Computed values

DFT (r2SCAN) run on V15Mn [Cmmm] finished: cell volume per atom = 13.1 Å3/atom
SevenNet-l3i5 (machine-learned potential) run on monoclinic Sc4SiGe3 [Cm, monoclinic] finished: formation energy per atom = -0.82 eV/atom
r2SCAN-L run on triclinic LiSn2Cl5 [P1, triclinic], +2% (001) biaxial strain (remark: doubtful) finished: hole effective mass mh* harmonically averaged over directions = 1.246 m0
optB86b-vdW run on hexagonal YNi2Mg3 [P6/mmm, hexagonal] finished: formation energy per atom = -0.14 eV/atom
SCAN run on orthorhombic K2Li4SbAs [Pmm2, orthorhombic], +2.25% (001) biaxial strain finished: lowest photon energy hν with α ≥ 10 μm⁻¹ = 2.453 eV, power reflection coefficient at 589 nm = 25.42 %, index of refraction n for 589 nm light = 3.024, extinction coefficient k at 589 nm = 0.165, index of refraction n for 193 nm light = 0.872, extinction coefficient k at 193 nm = 1.474
DFT (r2SCAN) run on tetragonal Y2OsPt3Si4 [P-4m2, tetragonal], +1.2% (001) biaxial strain finished: cell volume per atom = 17.1 Å3/atom
PET-MAD-S 1.6 (machine-learned potential) run on trigonal CaYAg2Sn2 [P-3m1, trigonal] finished: formation energy per atom = -0.58 eV/atom
DFT-PBEsol run on monoclinic MoPO5 [C2/c, monoclinic], at 6 GPa finished: magnetic moment = 0.14 μB/atom
DFT-PBEsol run on tetragonal Ti2Zr2O [P4/mmm, tetragonal], -1.6% (110) biaxial strain finished: cell volume per atom = 15.9 Å3/atom
r2SCAN+D3(BJ) run on cubic CS2 [Pa-3, cubic], +0.8% (001) biaxial strain finished: cell volume per atom = 26.4 Å3/atom
hybrid DFT (HSE06) run on tetragonal K2CdSiTe4 [I-42m, tetragonal], +1% (110) biaxial strain finished: cell volume per atom = 34.5 Å3/atom
HSE12s run on orthorhombic Rh5Cu2 [Immm, orthorhombic], +2.4% strain applied along the [001] axis finished: cell volume per atom = 13.2 Å3/atom